Computed values

With HSE06 hybrid DFT, we obtain for a complex of Al-site Zr and Al-site Hf (Zr<sub>Al</sub>–Hf<sub>Al</sub>) in alpha-Al<sub>2</sub>O<sub>3</sub> (space group No. 167) a net spin moment at charge +2 of 0 Bohr magnetons, a net spin moment at charge +1 of 1 Bohr magnetons, a net spin moment at charge 0 of 0 Bohr magnetons, a net spin moment at charge -1 of 1 Bohr magnetons and a net spin moment at charge -2 of 0 Bohr magnetons.

With HSE06 hybrid DFT, we obtain for a complex of Hf-site Y and Hf-site Sr (Y<sub>Hf</sub>–Sr<sub>Hf</sub>) in monoclinic HfO<sub>2</sub> a net spin moment at charge -3 of 0 Bohr magnetons.